Crystal	Symmetry	System	Functional	Remark	Result
CH$_2$/NiSi$_2$(111) (Si-terminated)	-	-	rev-vdW-DF2	-	d$_{min}$(C–Si), adsorbate C to surface Si 1.82 angstrom; d$_{min}$(C–Ni), adsorbate C to surface Ni 2.12 angstrom; d(C–H) in the adsorbate 1.10 angstrom
ordered Hf$_{0.5}$Zr$_{0.5}$O$_2$	Pc, monoclinic	Si substitutional on Hf, polar orthorhombic phase, Hf and Zr in alternate (001) planes, charge +1, spin 1/2, about C1 symmetry, nucleus: Zr with 7 O at 2.10 to 2.22 Å, 2.14 Å from the atom with the most spin	PBEsol on HSE06 geometries	-	quadrupolar coupling constant of ⁹¹Zr 17.0 MHz; site spin magnetisation (Voronoi-cell integration) -0.007 electrons
the gas-phase dissociation ZnCl2(PMe3) → ZnCl2 + PMe3	-	-	PBE0-D3(BJ)//ωB97X-D3(BJ)	not checked against measurements	bond dissociation energy at 0 K 1.13 eV
SiH$_3$OC(CH$_3$)(CHC(CH$_3$)(O))* → SiH$_3$* + acac* on Rh(211)	-	acac: acetylacetonate	r2SCAN+rVV10//rev-vdW-DF2	the same calculation in rev-vdW-DF2 missed its lab check; the path may rise further; it probably has a faster way to split; only an estimate, as no saddle converged; the slab's lower magnetic state isn't used; further bonds break past the saddle	transition-state energy referenced to the vapor-phase reactant -2.71 eV
ruthenium interstitial in amorphous SiBCN with 8% hydrogen	-	E$_F$ − E$_{VBM}$ = E$_g$/2	r²SCAN	not checked against measurements; the glass is a bond-switching model; the guest binds to a flaw of the glass in some cells	charge state with the lowest formation energy 0.00 e
N_O in amorphous In-Ga-Zn-O (In:Ga:Zn = 3:2:1)	-	on a host O site, original nearest neighbours Ga (1.98 Å), Ga (2.11 Å), In (2.12 Å) and In (2.19 Å)	r²SCAN	a learned potential made the glass; not checked against measurements, and a related check on crystals missed; the RPA puts such levels lower in energy; one site in one model	trap depth E$_c$ − E$_t$ (+1/-1) 0.87 eV
amorphous hydrogenated silicon nitride (SiN:H) with 20 atomic percent hydrogen (simulation cell Si$_{44}$N$_{62}$H$_{26}$)	-	one HF molecule, at the limiting constriction of one model cell, a ring with 7 Si and 7 N, centered 0.88 Å from the closest atom of the gas-free glass, tightest contact H–H at 1.09 Å	PBE0-D3(BJ) on r2SCAN+rVV10 geometries	not checked against measurements; the glass is a bond-switching model; for the intact gas, which may also react with the glass	E$_a$ for permeation (highest transition state on the easiest route through the glass vs. the free gas) 2.26 eV; energy barrier for diffusion along the easiest path through the glass (highest point minus lowest-energy site) 3.11 eV
CaAl$_2$	Fd-3m, cubic	Al self-interstitial, most stable open-site configuration found, dumbbells excluded	r2SCAN + dilute-defect thermodynamics	not checked against measurements	effective formation energy at 300 °C in the stoichiometric crystal 3.02 eV; apparent defect formation energy at 300 °C, 0.2 at.% excess Al 2.57 eV; apparent defect formation energy at 300 °C, 0.2 at.% excess Ca 3.68 eV
InGaZnO$_4$ with an amorphous structure	-	O atom (bonded to 1 In, 2 Ga and 1 Zn; 2.77 Å from the defect) at an O vacancy holding one H (charge -1; as H on metal; the missing O was bonded to 1 In, 1 Ga and 1 Zn; nearest metals Zn at 2.0 Å, In at 2.1 Å, Ga at 2.2 Å, Ga at 2.6 Å and Ga at 2.9 Å)	r²SCAN	such values missed their lab check; a learned potential made the glass; it may ionize in a larger cell; metals trap two of the electrons, and in HSE06 such forms are almost never as stable as charge +1	¹⁷O NMR quadrupolar coupling parameter C_Q -3.06 MHz; η$_Q$ 0.29
Mo(110) (clean surface)	-	ordered monolayer of the thiol C18H38S (R-SH → RS* + ½ H2, R = octadecyl), 2-molecule cell, 4.09 molecules/nm²	rev-vdW-DF2	this kind of calculation missed its lab check	SAM thickness (uncoated surface's top atom to molecules' top atom, H atoms excluded) 18.8 angstrom
surface reaction CH$_2$C_ads → CH$_2$_ads + C$_{ads}$ at the Si-terminated (110) surface of Mo$_5$Si$_3$	-	-	RPBE//rev-vdW-DF2	not checked against measurements	ΔE$_{rxn}$ (species adsorbed separately) 0.80 eV
amorphous In-Ga-Zn oxide (In:Ga:Zn = 1:3:2)	-	O atom (bonded to 1 In, 1 Ga and 1 Zn at 1.85 to 2.05 Å), defect-free, quenched sample 4	HSE06 on r2SCAN geometries	such values missed their lab check; a learned potential made the glass	¹⁷O NMR quadrupolar coupling parameter C_Q 6.02 MHz